O2 interstitial in amorphous In-Zn oxide with a cation ratio of In:Zn = 1:3, site bordering a void, geometry at charge 0: spin-triplet O2, both O atoms without metal bonds by DD-PBE0 (remark: a learned potential made the glass; not checked against measurements, and a related check on crystals missed; one site in one model) → transition level (0/−2) below Ec 0.64 eV, acceptor level (0/−1) below Ec 0.61 eV, double acceptor level (−1/−2) below Ec 0.67 eV
TiSi2 (Fddd), Pt on Ti's site at the stacking fault on (001), with a shift of 1/4[110], axes b < a < c by DFT (r2SCAN) → Bader charge on Pt at the site closest to the fault plane -1.16 e, nearest-neighbor distance of Pt on the site nearest the fault plane 2.593 angstrom, platinum Bader net charge away from the fault (bulk-like site) -1.16 e, shortest bond length of Pt in the bulk-like region away from the fault 2.575 angstrom, relaxation volume far from the fault -1.2 Å³
trigonal LiNbO3, Ni interstitial defect, each chemical potential set to the energy per atom of the pure element by rev-vdW-DF2 with HSE06 band edges (remark: a lower state may be missing; not checked against measurements) → formation energy for EF in the middle of the band gap 0.51 eV, favored charge state for the Fermi level at the gap center 2 e
polar o-Hf0.5Zr0.5O2 co-doped with cation-site Ta (3.12%) and anion-site N (1.56%), at zero stress, one Zr16Hf15TaO63N SQS realization, spatially uniform switching, roles of polar and spacer layers exchanged by r2SCAN+rVV10 (remark: not checked against measurements) → ΔE between final and initial polarization states, E_final − E_initial, with dopants kept on their original sites 6.1 meV per formula unit, Ps = ΔP/2 along the c axis 54.0 μC/cm2
gas-phase reaction BCl2(StBu) → BCl2(SH) + Me2C=CH2 by r2SCAN-D4//PBE0-D3(BJ) (remark: not checked against measurements) → enthalpy of activation at 298 K (one step) 182.5 kJ mol⁻¹
gas-phase dissociation MoCl(NCMe) → MoCl + MeCN, NCMe: acetonitrile by B2GP-PLYP-D3(BJ)//ωB97X-D3(BJ) (remark: not checked against measurements; a ground state's spin is unsure) → BDE(0 K) 1.46 eV
dissociative ionization of gaseous AsH2(SH) to AsH2⁺ + SH + 2e⁻ by electron impact by PBE0-D3(BJ)//ωB97X-D3(BJ) (remark: not checked against measurements) → reaction threshold energy from thermochemistry at 0 K 12.07 eV
free-standing fluorite (Fm-3m) CeO2(111) slab with 5 cation layers, zero adsorbate coverage by r2SCAN+rVV10 (remark: not checked against measurements; the k-mesh can miss a band edge) → electron affinity from the bulk CBM, averaged over both surfaces 4.50 eV
non-crystalline HfO2 with 6.7 surface OH groups per square nanometer, reaction O-H* + HfCl4 → O-HfCl3* + HCl at a full inhibitor layer of 3-hexyne (bound by hexyne + H* → C6H11*; 2.5 per nm²), less one molecule per cell,, surface cell area 1.19 nm², p = 10 Pa by transition-state theory on rev-vdW-DF2//r2SCAN+rVV10 (remark: not checked against measurements; one patch of a glass that a learned potential made; with estimated vibrations) → lg(r_net / s⁻¹) per site, competing pathways excluded, T = 150 °C 4.2, lg(r_net / s⁻¹) per site, competing pathways excluded, T = 250 °C 4.1, lg(r_net / s⁻¹) per site, competing pathways excluded, T = 350 °C 4.1
clean (11-20)-oriented GaN surface, reaction GaCH3(g) → GaCH3* (adsorption of a growth species), 1.14 nm² surface cell by RPBE//r2SCAN+rVV10 (remark: not checked against measurements) → energy of adsorption (negative when energetically favourable) -1.32 eV
dimerized Si(100)-(2×1) surface saturated with one H atom per dimer atom, reaction [C4H9O3P]H* + MoCl5 → [C4H9O3P]MoCl4* + HCl at a full inhibitor layer of butylphosphonic acid (bound by BuPO3H2 + H* → PC4H10O3* + H2; 5.1 per nm²), less one molecule per cell,, surface cell area 1.18 nm², p = 10 Pa by transition-state theory on r2SCAN+rVV10 (remark: not checked against measurements; from a constrained structure, not a true saddle; the true top may be higher; with estimated vibrations) → Ea(from adsorbed state, 400 °C) in the Arrhenius rate law 0.68 eV, log10(A / s⁻¹) for the reaction from the adsorbed state at 400 °C 12.7, base-10 logarithm of the unimolecular rate constant from the adsorbed state in s⁻¹ at 400 °C 7.7, decadic logarithm of the reaction probability per incident molecule at 400 °C -4.9
the reaction SiI3OC(CH3)(CHC(CH3)(O))* → SiI2OC(CH3)(CHC(CH3)(O))* + I* on Ni/Si-terminated NiSi(111) by rev-vdW-DF2 (remark: this method missed its lab check; the barrier may be too low, as DFT didn't follow the whole path) → apparent activation energy relative to the gas-phase reactant -2.31 eV
gaseous Y(OH)3, name: trihydroxoyttrium by B2GP-PLYP-D3(BJ)//ωB97X-D3(BJ) (remark: not checked against measurements; a structure keeps a stray imaginary mode) → adiabatic electron affinity 0.34 eV, anion vertical electron detachment energy (VEDE) 0.50 eV
organosilicate glass (SiCOH) with CH3/Si = 1 (Si22C22O33H66 model), one triplet O2 molecule, energetically preferred site in one glass model, centered 2.71 Å from the nearest atom of the unperturbed network, closest approach O–H at 2.53 Å, guest at rest by r2SCAN+rVV10 (remark: the glass is a bond-switching model; the search can miss sites where the gas takes an electron or reacts) → maximum guest harmonic frequency in the frozen-host approximation 1640 cm^-1, 2nd highest guest harmonic frequency in the frozen-host approximation 90 cm^-1, ω_harm of the guest (3rd highest mode, fixed host) 80 cm^-1, 4th highest harmonic frequency of the guest (host atoms fixed) 70 cm^-1, 5th highest harmonic frequency of the guest (host atoms fixed) 60 cm^-1, 6th highest harmonic frequency of the guest (host atoms fixed) 50 cm^-1
CsCl-structured IrAl(110) with 1 H adatom/cell, surface cell area 101 Å² by PBEsol + Boltzmann transport (remark: the same calculation in r2SCAN missed its lab check on pure metals; a wider cell would probably scatter more) → non-specularity 1 − p of electron scattering (0 if specular) 0.299, ⟨Δρ·d⟩ per surface, average over current directions, thick film 12.20 μΩ cm nm, (ρ − ρ_bulk)·d per surface of a thick film, current parallel to [001] 6.13 μΩ cm nm, (ρ − ρ_bulk)·d per surface of a thick film, current parallel to [1-10] 18.08 μΩ cm nm, diffuse scattering cross-section per defect, σ_diff 6.7 Å², surface-defect resistivity increase times thickness, referred to the clean surface, per 1 nm⁻² of defects 2.74 μΩ cm nm
non-crystalline SiO2 with 4.1 surface OH groups per square nanometer, reaction [C2H3O2]* + Hf(MeCp)2Me(OMe) → Me* + [C2H3O2]Hf(MeCp)2(OMe) (Hf(MeCp)2Me(OMe) = methoxo(methyl)bis(methylcyclopentadienyl)hafnium) at a full inhibitor layer of acetic acid (bound by AcOH + OH* → C2H3O2* + H2O; 3.4 per nm²), less one molecule per cell,, 1.45 nm² supercell by HSE06-D3(BJ)//r2SCAN+rVV10 (remark: not checked against measurements; one patch of a glass that a learned potential made; the slab has a lower form) → reaction energy before product desorption, relative to the separated reactants -1.50 eV
Al(CH3)3Cl adsorbed on the Co(0001) surface by rev-vdW-DF2 (remark: a bond is so stretched that an adsorbate may be little more than its pieces; some starts fell apart, so it may be short-lived) → minimum adsorbate–surface Al–Co distance 2.38 angstrom, minimum adsorbate–surface C–Co distance 2.11 angstrom, minimum adsorbate–surface H–Co distance 1.79 angstrom, minimum adsorbate–surface Cl–Co distance 2.49 angstrom, r_max(C–H), adsorbate-internal bonds 1.16 angstrom, Al–C bond length in the adsorbate 1.97 angstrom
amorphous Si3N4, surface groups: 4.3 NH2/nm² + 4.3 NH/nm², HfCl4 adsorbed on a full inhibitor layer of 1,2,4-triazole (bound by triazole + NH2* → C2H2N3* + NH3; 3.4 per nm²), less one molecule per cell,, 1.16 nm² supercell by transition-state theory on HSE06-D3(BJ)//r2SCAN+rVV10 (remark: not checked against measurements; one patch of a glass that a learned potential made; the slab has a lower form; with estimated vibrations) → activation energy for molecular desorption from the Arrhenius equation at 250 °C 2.06 eV, log10 of the molecular desorption rate constant in s⁻¹ at 150 °C -7.8, log10 of the molecular desorption rate constant in s⁻¹ at 250 °C -3.1, log10 of the molecular desorption rate constant in s⁻¹ at 350 °C 0.1
Si-doped m-ZrO2 (P21/c), 18.8 cat% Si, fully relaxed Zr26Si6O64 supercell, one special quasi-random structure by r2SCAN+rVV10 (remark: the monoclinic phase is strongly distorted; a more distorted form of the stress-free monoclinic phase is lower) → Z*(Si), mean 4.16 e, Z*(Zr), mean 5.23 e, Z*(O), mean -2.52 e
GaInO4Zn (#10), W-on-In substitution, cation-ordered phase, lowest-total-energy configuration at each defect charge by DD-r2SCAN (remark: a doubtful state; not checked against measurements) → Ω_rel for q = +3 with EF at the valence-band maximum 9.3 Å³, charge-state +3 relaxation volume, Fermi level pinned to the conduction band edge 20.3 Å³, slope of defect formation energy vs. (001) biaxial tensile strain, charge state +3, Fermi level at VBM 248 meV/%, dE^f/dε under [100] uniaxial tension, charge state +3, EF = EV 1 meV/%
V_O complex with 2 N replacing 2 neighboring O, near the a-Al2O3/a-InGaZnO4 interface, z = 5.1 Å into amorphous Al2O3, with z = 0 at interface 1 by DFT (r2SCAN) (remark: one site in one model; the glass itself may hold the carrier; includes a wider rearrangement of the stack; the same calculation in HSE06 missed its lab check) → (+3/+2) charge transition level above the VBM of amorphous InGaZnO4 0.98 eV
gas-phase dissociative ionization e⁻ + InMe(hfac) → InMe + hfac⁺ (rearranged) + 2 e⁻, hfac: hexafluoroacetylacetonato by PBE0-D3(BJ)//ωB97X-D3(BJ) (remark: not checked against measurements) → reaction threshold energy from thermochemistry at 0 K 12.77 eV
non-crystalline In–Ga–Zn oxide with [In]:[Ga]:[Zn] = 4:2:3, O atom (bonded to 3 In; 3.93 Å from the defect) at an O vacancy holding one H (charge +1; as H on metal; the missing O was bonded to 1 In, 1 Ga and 2 Zn; nearest metals Zn at 1.9 Å, Zn at 2.0 Å, Ga at 2.9 Å, Ga at 3.0 Å and In at 3.7 Å) by DFT (r2SCAN) (remark: not checked against measurements; a learned potential made the glass; includes a lasting rearrangement of the glass; without the cell's charged background, about 0.2 eV higher per unit of positive charge; with the core hole its sign may differ) → initial-state O 1s binding energy relative to the average for oxygen in the defect-free film -0.07 eV, O 1s binding energy shift in the initial-state approximation, relative to the same atom without the defect 0.18 eV
InGaZnO4 (R3m) with [Ge_Ga] = 7.7×10²⁰ cm⁻³ (6.25% of all Ga sites), crystalline, separate Ga and Zn layers, periodic dopants (q = 0), undoped r2SCAN cell, w/o SOC by TASK on r2SCAN geometries (remark: the same calculation in HSE06 missed its lab check) → Fermi level position above the VBM 3.508 eV, shift of the absorption edge to higher energy 0.840 eV, electron effective mass from the plasma frequency 0.396 m0, unscreened plasma frequency 1.63 eV
Ta(HI)NI2 adsorbed on N-terminated ε-TaN(10-11) by r2SCAN+rVV10//rev-vdW-DF2 (remark: the same calculation in rev-vdW-DF2 missed its lab check; some starts fell apart, so it may be short-lived) → energy of formation from Ta(s), HI(g), NH3(g) and H2(g) -6.48 eV
R-stacked bilayer WS2 halfway between the AbA BcB and AbA CaC stackings, 4 GPa out-of-plane compression, bottom-to-top site notation, anions capitalized by r2SCAN+rVV10 (remark: not checked against measurements) → ΔH relative to AbA BcB 34.74 meV per unit cell, spacing of the atomic planes bounding the van der Waals gap 2.892 angstrom
EtSH adsorbed on bare anatase TiO2(101), coverage 0.86 per nm², intact by rev-vdW-DF2//r2SCAN+rVV10 (remark: not checked against measurements) → adsorption energy, defined as E(adsorbate/surface) − E(surface) − E(free adsorbate) -0.89 eV
gaseous BMe(OH), name: hydroxo(methyl)boron by binary-encounter-Bethe (BEB) theory on Hartree-Fock orbitals with an ωB97M-V threshold (remark: not checked against measurements) → maximum total electron ionization cross section σ_max 6.62 Å², electron energy E_max at peak ionization cross section 78 eV
cation-codoped polar orthorhombic ZrO2 containing Ba (3.12% of cation sites) and Nb (6.25% of cation sites), fully relaxed Zr29Nb2BaO64 supercell, one special quasi-random structure by DFT-LDA (remark: not checked against measurements) → isotropic aggregate bulk modulus, (KV + KR)/2 207 GPa, Hill shear modulus, GH 102 GPa
gaseous HfCl(OH), name: chloro(hydroxo)hafnium by binary-encounter-Bethe (BEB) theory on Hartree-Fock orbitals with an ωB97M-V threshold (remark: not checked against measurements; Hartree-Fock's electronic state may differ from DFT's; the spin-orbit correction may lower a closed shell slightly too much) → total electron-impact ionization cross section at 50 eV 9.49 Å², total electron-impact ionization cross section at 70 eV 9.75 Å², total electron-impact ionization cross section at 100 eV 9.32 Å², total electron-impact ionization cross section at 200 eV 7.28 Å², total electron-impact ionization cross section at 500 eV 4.25 Å², total electron-impact ionization cross section at 1000 eV 2.58 Å²
alpha-Al2O3 (#167), N-on-O substitution complexed with a H interstitial defect, charge 0, C1 symmetry, local vibrational mode: the 3rd highest of 3, a bend or wag of H across its bond to N by DFT (r2SCAN) → fractional contribution of the defect's hydrogen atom to the kinetic energy of the mode 0.58, fractional contribution of the defect's nitrogen atom to the kinetic energy of the mode 0.27, vibration angle of the defect's H atom with respect to the c-axis 76 degrees
gas-phase reaction Sr(OtBu)2 → Sr(OH)(OtBu) + Me2C=CH2 by ωB97M(2)//PBE0-D3(BJ) (remark: not checked against measurements) → reaction enthalpy at 298 K 66.2 kJ mol⁻¹